Simulation summary

According to G0W0@ωB97X-D3(BJ)//ωB97X-D3(BJ), gaseous GeCl2(thf) (name: dichloro(tetrahydrofuran)germanium) (remark: not checked against measurements) has a binding energy of occupied level 24 counted down from the HOMO, degenerate levels counted once of 33.0 eV.